tetragonal LaNRh2Si2 (space group I4/mmm), +3% biaxial strain parallel to (100)
functional: OFR2
density of electronic states g(E) within roughly 0.2 eV on either side of the Fermi level: 0.417 states/eV per atom
energy relative to the unstrained structure: 23.26 meV atom⁻¹
average in-plane stress (tensile positive): 7.706 GPa

tetragonal NbRu2Zr (space group P4/mmm)
functional: DFT (PBEsol)
ρ_calc: 9.936 g/cm^3
mean NN distance: 2.743 Å
unit-cell parameter a: 3.169 Å
lattice parameter c: 6.429 Å
mean bond length between the Nb site and its 8 nearest neighbours: 2.728 Å

tetragonal GaPtRh2 (space group P4/mmm)
functional: DFT (r2SCAN)
ρ_calc: 13.79 g/cm^3
mean NN distance: 2.698 Å
unit-cell parameter a: 3.899 Å
lattice parameter c: 3.729 Å
mean bond length between the Ga site and its 12 nearest neighbours: 2.717 Å

rhombohedral ordered PbGeS0.5Te1.5 (space group R3m), +3.6% biaxial strain parallel to (0001)
functional: hybrid DFT (HSE06)
average volume per atom: 30 A^3/atom

RbLi5H4At2 (space group C222)
functional: DFT (r2SCAN)
mh* (harmonic average over directions): 1.236 m0

rhombohedral ordered NaGaS0.5Se1.5 (space group R3m)
functional: BEEF-vdW
density of electronic states g(E) within roughly 0.2 eV on either side of the Fermi level: 1.094 states/eV per atom

trigonal N5RuTa3V (space group P3m1)
functional: HISS
calculated bandgap: 0.0 eV

monoclinic AlGa2LaSb4 (space group C2/m), lattice parameters set to InGa2AlSb4 values
functional: hybrid DFT (HSE06)
density of electronic states g(E) within roughly 0.2 eV on either side of the Fermi level: 0.352 states/eV per atom